Within r²SCAN-L, Zr3S4Te2 (P-3m1) (+1% biaxial strain in the (0001) plane, other dimensions held) is found to have an electronic density of states near the Fermi level (within about 0.2 eV) of 0.189 states/eV per atom.
Si₃Ge₂Sn (P3m1, #156) (-0.8% uniaxial strain along [0001]) was studied in DFT (LDA), where its electronic density of states near the Fermi level (within about 0.2 eV) equals 0.060 states/eV per atom.
GeHgSe₂ (R3m, #160) was studied in r²SCAN+rVV10, where its electronic density of states near the Fermi level (within about 0.2 eV) equals 0.181 states/eV per atom and its ⟨vF⟩ equals 2.564 10⁵ m/s.
Within HISS, VPt (Cmmm, #65) is found to have an electronic density of states near the Fermi level (within about 0.2 eV) of 0.403 states/eV per atom and a ⟨vF⟩ of 4.946 10⁵ m/s.
Within DFT (r2SCAN), Ta₂VMoC₄ (R3m, #160) is found to have an electronic density of states near the Fermi level (within about 0.2 eV) of 0.399 states/eV per atom.
ordered Sr₀.₅Ca₀.₅RuGe (P4mm, #99) was studied in DFT (PBEsol), where its electronic density of states near the Fermi level (within about 0.2 eV) equals 0.379 states/eV per atom, its G_Hill equals 36.35 GPa, its E_Hill equals 89.81 GPa, its elastic stiffness coefficient c11 equals 145.0 GPa, its elastic stiffness coefficient c12 equals 44.03 GPa and its elastic stiffness coefficient c13 equals 33.54 GPa.
Within r²SCAN+rVV10+SOC, Rh₃AsP (I2₁2₁2₁, #24) (+0.8% biaxial strain in the (100) plane) is found to have an electronic density of states near the Fermi level (within about 0.2 eV) of 0.471 states/eV per atom, a strain-induced change in total energy of 1.895 meV per atom and a direction-averaged in-plane stress σip (positive for tension) of 2.639 GPa.
Within DFT (PBEsol), A15 Nb₃In (-0.5% biaxial strain in the (110) plane) is found to have an electronic density of states near the Fermi level (within about 0.2 eV) of 1.506 states/eV per atom, a strain-induced change in total energy of -0.690 meV per atom and a direction-averaged in-plane stress σip (positive for tension) of 0.387 GPa.
Ag2AuIn (P4/mmm) was studied in r²SCAN+SOC, where its electronic density of states near the Fermi level (within about 0.2 eV) equals 0.269 states/eV per atom.
Within DFT (r2SCAN), ordered In₁.₅Ga₀.₅AsBi (Pmm2, #25) (on the lattice of In3GaAs2Sb2) is found to have an electronic density of states near the Fermi level (within about 0.2 eV) of 0.021 states/eV per atom.
Mg₂Cu₃As (R3̄m, #166) was studied in HISS, where its electronic density of states near the Fermi level (within about 0.2 eV) equals 0.241 states/eV per atom.
Within DFT (LDA), Ni₂P (dinickel phosphide) (Fm3̄m, #225) is found to have an electronic density of states near the Fermi level (within about 0.2 eV) of 0.766 states/eV per atom and a ⟨vF⟩ of 4.741 10⁵ m/s.
Within hybrid DFT (HSE06), VNiSi (P6₃/mmc, #194) is found to have an electronic density of states near the Fermi level (within about 0.2 eV) of 0.455 states/eV per atom, a G_Hill of 78.02 GPa, an E_Hill of 209.9 GPa, a Poisson's ratio (Voigt–Reuss–Hill average) of 0.345, a longitudinal acoustic velocity (polycrystalline average) of 7.117 km/s and a transverse sound velocity vt of the polycrystalline aggregate of 3.460 km/s.
Within DFT (LDA), NaPbSb (P4/nmm) is found to have an electronic density of states near the Fermi level (within about 0.2 eV) of 0.197 states/eV per atom.
Within hybrid DFT (HSE06), TiCr5 (C2/m) is found to have an electronic density of states near the Fermi level (within about 0.2 eV) of 0.449 states/eV per atom.
PtPd (Pmmn) was studied in DFT (PBEsol), where its electronic density of states near the Fermi level (within about 0.2 eV) equals 1.926 states/eV per atom, its ⟨vF⟩ equals 2.725 10⁵ m/s, its G_Hill equals 64.42 GPa, its E_Hill equals 177.8 GPa, its Poisson's ratio (Voigt–Reuss–Hill average) equals 0.380 and its longitudinal acoustic velocity (polycrystalline average) equals 4.431 km/s.